Calculated properties

Calculations on the (100) surface of Ni2MnGa (I4/mmm) (5.6 Å film) with vdW-DF-C09 yield a magnetic moment of 1.05 μB per atom.

With PBEsol, we obtain for tungsten incorporated on the rhenium sublattice (WRe) in Ti₂ReB₂ (P4/mbm) (1 out of 6) a lattice constant a of 5.917 Å, a lattice constant c of 3.139 Å, a mean distance from the doped site to its 12 nearest neighbours of 2.592 Å and a change in volume per atom of 0.521 %.

Calculations on a sheet of HfSTe (P3m1) (2 layers) with PBE+D3(BJ) (remark: doubtful) yield a work function of 4.64 eV.

With PBEsol, we obtain for the CoB(001) surface (Pnma) (t_film = 5.8 Å) a density of states at the Fermi level of 0.839 states/eV per atom.

With rev-vdW-DF2, we obtain for a neutral Mo vacancy in WMoTe4 (P-6m2) (24-atom cell, from the pure elements) a formation energy of 2.94 eV.

With LDA, we obtain for HfZrAs₄ (Pmn2₁) a density of states within about 0.4 eV of the Fermi level of 0.174 states/eV per atom.

With PW91, we obtain for neutral antisite tin on the silicon sublattice (SnSi) (next to 4 Si) in SnSi₇ (P4̄3m) (supercell size: 32 atoms, chemical potential limit: Si-rich) (remark: doubtful: it includes the strain energy of another functional's geometry) a formation energy of -0.15 eV.

Calculations on a (001)-oriented slab of TiO₂ (ca. 9 Å thick, outermost oxygen exchanged for selenium) with PBEsol yield a calculated band gap of 1.63 eV.

With EAM (force field), we obtain for Co3Al4 (Cm) a shear modulus (Hill average) of 39.66 GPa, a Young's modulus (Hill average) of 104.0 GPa, a Poisson's ratio (Hill average) of 0.311, a longitudinal speed of sound in a polycrystal of 5.510 km/s, a transverse speed of sound in a polycrystal of 2.884 km/s and an elastic Debye temperature of 396.9 K.

With PBE, we obtain for Pt₃Cu (Pmmm) a lattice constant a of 2.766 Å, a lattice constant b of 3.916 Å, a lattice constant c of 5.485 Å, a density of 18.14 g/cm³, a mean distance to the nearest neighbour of 2.710 Å and a shortest distance between two atoms of 2.678 Å.

Calculations on the HfZrO₄(100) surface (Pmmn) (t_film = 5.4 Å) with PBE yield a mean distance to the nearest neighbour of 2.068 Å, a distance between the film's outermost nuclei of 3.975 Å and a shortest distance between two atoms of 2.037 Å.

With LDA, we obtain for the (111) surface of AuSn2 (Fm-3m) (15.3 Å film) a work function of 4.33 eV.

With PBEsol, we obtain for the InGaAl₂N₄(112̄0) surface (P3m1) (t_film = 8.1 Å) an electron affinity of 4.16 eV.

With HSE06@PBE, we obtain for a 2D slab of InBr₃ (C2/m) (1-layer-thick film) (remark: doubtful: the k-points may have missed a band edge, or a crossing of bands) an ionization energy of 8.12 eV.

Calculations on tin incorporated on the phosphorus sublattice (SnP) (site 4 of 4) in In₅P₄As (R3m) (8.33% Sn doping) with PBEsol yield a lattice constant a of 4.217 Å, a lattice constant c of 51.56 Å, a mean distance from the doped site to its 4 nearest neighbours of 2.726 Å and a change in volume per atom of 2.005 %.

With PBE+D4, we obtain for tellurium incorporated on the phosphorus sublattice (TeP) in NiAs-type AlP (-0.5% biaxial strain in the (0001) plane, 1/36 doping) (remark: doubtful) a density of states within about 0.4 eV of the Fermi level of 0.151 states/eV per atom.